Computed values

chromium gallium carbide (Cr2GaC) (space group C2/m, No. 12) | r2SCAN | formation energy per atom: -0.07 eV/atom
Ga2InAsSb2 (space group Imm2, No. 44) | N12 | atomic volume: 28.5 Å3/atom
Zn4RhNi (space group I4/mmm, No. 139) | HSE06 (remark: without LO-TO splitting) | ω_max(Γ): 288 cm⁻¹
Mo2SSeTe2 (space group R3m, No. 160), -1.2% biaxial strain in the (0001) plane | rVV10 | softest optical mode frequency at q = 0 (negative if unstable): 25.18 cm⁻¹
MgCu2InGaS5 (space group Cm) | PET-OMat-S (machine-learned potential) | vt (polycrystal): 2.581 km/s | ΘD (elastic): 312.5 K
La4S2TeSeH4 (space group C2/m, No. 12), +0.75% biaxial strain in the (010) plane | r2SCAN | a: 17.74 angstrom | cell length b: 4.104 angstrom | lattice parameter c: 7.204 angstrom | density ρ: 5.751 g/cc | average nearest-neighbor distance ⟨dNN⟩: 2.617 angstrom | smallest first-neighbour distance of sulfur: 3.022 angstrom
Nb3MoS8 (space group R3m, No. 160), +1.5% biaxial strain in the (0001) plane | HSE06+D3(BJ) | atomic volume: 18.0 Å3/atom
hexagonal Pd2Ge (space group P-62m, No. 189), +3.6% shear strain between [0001] and [11-20] | r2SCAN | average nearest-neighbor distance ⟨dNN⟩: 2.525 angstrom | smallest first-neighbour distance of palladium: 2.465 angstrom | longest Pd–X distance (X = first-shell neighbor): 2.955 angstrom
TaIrSi (space group F-43m, No. 216) | LDA (remark: doubtful: it includes the strain energy of another functional's geometry) | formation energy per atom: -0.72 eV/atom
Mg2Sn2P3As (space group C2) | HSE06 | smallest first-neighbour distance of arsenic: 2.597 angstrom | longest As–X distance (X = first-shell neighbor): 2.618 angstrom
orthorhombic yttrium indate, +1.5% biaxial strain in the (001) plane | HSE06 | softest optical mode frequency at q = 0 (negative if unstable): 72.31 cm⁻¹
BeHgS2 (space group R3m) | PBEsol | formation energy per atom: -0.49 eV/atom